DFT results

| Crystal | Space group | Theory | Width of the photon-energy range with hyperbolic dispersion [eV] | avg. Im ε_inter for λ from 800 to 2500 nm |
|---|---|---|---|---|
| Lu7Pd2Te2 | Imm2 | r2SCAN | 0.00 | 27 |